DFT results

compound	symmetry	case	functional	remark	M_tot per cell [μ_B]	largest on-site spin moment [μ_B]
orthorhombic YScIn2N4	Pmmm, #47	neutral N_i center, supercell size: 32 atoms	DFT-PBE	-	1	0.223
rhombohedral Sc3Al2GaN6	R3, #146	neutral Vac_Sc center, supercell size: 24 atoms	DFT-r2SCAN	-	3	0.601
Mg2CdZnO4	P3m1	Cl substituting for O (next to 1 Mg and 3 Zn), 25% Cl	DFT-r2SCAN	doubtful	0.283	0.062
fergusonite yttrium niobate	-	N_O center (4-fold site), 6.25% N-doped	DFT-r2SCAN	-	1	0.581
α-cristobalite SiO2	P41212	Sb substituting for Si, 1 in 8	PBE+D3	-	1	0.490
RbMg4ScAs4	P2/m	neutral Sc-on-Mg antisite (7-fold site), 30-atom cell	DFT-PBEsol	doubtful	0.048	0.011
alpha-Bi2SeO5	Aem2, #39	Ge_Bi center (3-fold site), 1 in every 8 substituted	DFT (LDA)	-	0.999	0.209
KBiF6	P42/mcm	Si substituting for Bi, 1 in 4	DFT-PBEsol	-	1	0.167
trigonal ordered WS0.5Se1.5	P3m1, #156	Br_S center, 1 in every 4 substituted	PBE+D3(BJ)	doubtful	0.102	0.025
orthorhombic ordered Sn0.75Ge0.25O2	Immm, #71	neutral Vac_Sn center (site 2 of 2), supercell size: 24 atoms	DFT-PBE	-	3.986	0.510
4H-zinc sulfide	P6_3mc, #186	In_Zn center (site 2 of 2), 25% In-doped	RPBE	doubtful: the moment doesn't fit the electron count, so bands are partly filled on this k-mesh	0.714	0.263
orthorhombic ordered Ge0.5Si0.5O2	Cmmm, #65	Fe_Ge center, 1 in every 4 substituted	revPBE	-	2	1.637
trigonal InAl2As3	P3m1, #156	neutral Vac_Al center (site 2 of 2), supercell size: 24 atoms	PBE0	doubtful	0.500	0.058
2H-tin disulfide	P-3m1, #164	N_S center, (0001)-oriented, in-plane biaxial strain of +1.6%, 1 of 18 sites doped	DFT (LDA)	-	0.919	0.450
monoclinic Mg4ZnCdO6	Pm, #6	neutral Vac_Mg center (site 2 of 4), supercell size: 24 atoms	DFT-r2SCAN	-	2	0.388
hexagonal ordered W0.75Mo0.25Se2	P-6m2, #187	neutral Vac_W center (site 2 of 2), supercell size: 36 atoms	rev-vdW-DF2	doubtful	0.425	0.039
monoclinic GaAl5P6	Cm, #8	neutral Vac_Al center (site 2 of 5), supercell size: 36 atoms	DFT-PBEsol	doubtful: the moment doesn't fit the electron count, so bands are partly filled on this k-mesh	1.228	0.179
trigonal Sc2InN3	P-3m1, #164	neutral Vac_Sc center, supercell size: 24 atoms	DFT-PBE	doubtful: the moment doesn't fit the electron count, so bands are partly filled on this k-mesh	1.456	0.301
cubic aluminum nitride	F-43m, #216	neutral Vac_Al center, supercell size: 54 atoms	r2SCAN+rVV10	-	3	0.480
triclinic Ga2Al3As3Sb2	P1, #1	neutral Al_Sb center (next to 3 Al and 1 Ga), supercell size: 30 atoms	DFT-PBE	doubtful	0.165	0.011
trigonal ordered Na0.5Li0.5S	P3m1, #156	neutral S_Li center (site 2 of 4), supercell size: 48 atoms	DFT-PBE	-	1	0.293
WS2 (tungsten disulfide)	-	neutral W_S center in a sheet, supercell size: 36 atoms	DFT-PBEsol	-	2	1.828
defect chalcopyrite CdGa2Te4	I-4	neutral Cd vacancy, 35-atom cell	DFT-r2SCAN	doubtful	0.250	0.032
BiSbTe3	-	neutral Bi_Te center (next to 2 Bi and 1 Sb) in a sheet, supercell size: 20 atoms	DFT-PBE	doubtful: the moment doesn't fit the electron count, so bands are partly filled on this k-mesh	0.653	0.052